Simulation summary

According to DFT-HSE06, PdCo2Pt5Ni2 in P2/m (under uniaxial strain of +2% in the [100] direction) has a calculated band-gap energy of 0.00 eV. According to HSE12s, LaPdZn in Pnma (under uniaxial strain of -2% in the [001] direction) has a calculated band-gap energy of 0.00 eV. According to MS1, In2Al3N4Sb in Imm2 has a DOS within ~0.2 eV of EF of 0.135 states/eV per atom. At the rev-vdW-DF2 level, CaBr2 in R-3m (at the lattice parameters of SrBr2) shows a harmonic mean of the directional hole effective masses of 1.139 m_0. According to MACE-MPA-0 (machine-learned potential), Hf7Ru in I4/mmm (remark: doubtful: it relaxed to a cell whose proportions differ from the given one's by over 8%) has an E_f of -0.06 eV per atom. At the DFT-r2SCAN level, BeMn3Te4 in P-4m2 (under uniaxial strain of +2.25% in the [110] direction) shows a magnetic moment of 0.00 μB per atom. According to optB86b-vdW, BaBi4O6Br2 in I4/mmm (remark: doubtful: it includes the strain energy of another functional's geometry) has an E_f of -1.60 eV per atom. According to DFT (LDA), Ga4NAs3 in Cm (external pressure of 2.5 GPa) has a cell volume per atom of 18.6 Å³ per atom. According to SG4, CsRbCu4Cl4I2 in Pm has an E_f of -0.88 eV per atom. According to r2SCAN-L, TeSe in F-43m has a cell volume per atom of 38.2 Å³ per atom. According to OFR2, MgIr2Ga2 in P4/mbm has an E_f of -0.48 eV per atom. According to DFT-HSE06, Pb2FeBiO6 in Fm-3m (remark: doubtful: it includes the strain energy of another functional's geometry) has an E_f of -1.05 eV per atom. According to DFT-r2SCAN, Ir7Sb in Fm-3m has a ρ of 20.43 g/cm3, a mean NN distance of 2.763 Å, a lattice parameter a of 7.814 Å and a mean Ir-site bond distance (CN = 12) of 2.763 Å. According to DFT-PBEsol, Al5P2As3 in I-4m2 has a cell volume per atom of 21.9 Å³ per atom. According to DFT-r2SCAN, CaAs4 in P21/c has a cell volume per atom of 27.3 Å³ per atom. At the PET-MAD-S 1.6 (machine-learned potential) level, Mo6SnGe in P4/mmm (remark: without LO-TO splitting) shows a top zone-centre optical mode of 242 cm^-1. At the MS2 level, TiFe3Al2 in P4/mmm (-3.6% (001) biaxial strain) shows a DOS within ~0.2 eV of EF of 0.512 states/eV per atom, a DOS spin polarization near EF of -7.94 %, a largest local magnetic moment (spin contribution) of 0.979 Bohr magnetons, a strain energy of 1.325 meV per atom and an average in-plane normal stress (+ tensile, − compressive) of -9.509 GPa. At the HSE06+D3 level, Sb4SSe3Te2 in R3m shows a calculated lowest direct bandgap of 0.717 eV and a harmonic mean of the directional hole effective masses of 1.696 m_0. At the HSE06+D3(BJ) level, ZrPt4Se8Te2 in P3m1 shows a calculated band-gap energy of 0.00 eV. At the SevenNet-l3i5 (machine-learned potential) level, SbNiF6 in R-3 (external pressure of 1.5 GPa) shows a cell volume per atom of 13.9 Å³ per atom. According to DFT-PBEsol, Pt5Ni in P4/mmm (alternating spin-up and spin-down (110) planes) (remark: doubtful: differences from other cells or methods may come from unequal k-meshes, smearings or other settings) has a ΔE relative to the ferromagnetic (FM) start of -26.68 meV per Ni atom. According to DFT-r2SCAN, B4N2AsSb in P-4m2 has a calculated band-gap energy of 0.00 eV. At the DFT-HSE06 level, MgAuF5 in P-1 shows a cell volume per atom of 14.3 Å³ per atom. According to HSE06+BSE, ilmenite-type ZnGeO3 in R-3 has a reflectivity at 589 nm of 11.38 % and a RI at 589 nm of 2.018. According to DFT-PBEsol, CsNaGeF6 in P312 has an effective mass of electrons of 0.65 m_0. At the DFT-HSE06 level, CaNb2S6 in C2/m (under uniaxial strain of -1% in the [100] direction) shows a calculated band-gap energy of 1.70 eV. At the DFT (LDA) level, α-Ta2C (-4.5% biaxial strain in (10-10), no Poisson relaxation) (remark: doubtful) shows an average band velocity magnitude at EF of 3.904 10⁵ m/s. According to MGGAC, In4AlP4Sb in Imm2 (at 1 GPa) (remark: doubtful) has a harmonic mean of the directional hole effective masses of 0.297 m_0. According to PET-OMat-S (machine-learned potential), La2PdPtGa4Al8 in I4/mmm has an E_f of -0.63 eV per atom. At the DFT-r2SCAN level, PdPtBi2O8 in P2/m (at the lattice parameters of NiPtBi2O8) shows a calculated band-gap energy of 0.00 eV. At the DFT-r2SCAN level, BaIn4P2 in C2/m shows an E_f of -0.34 eV per atom. At the DFT-r2SCAN level, HfPd4Al3 in R-3m shows a DOS within ~0.2 eV of EF of 0.445 states/eV per atom.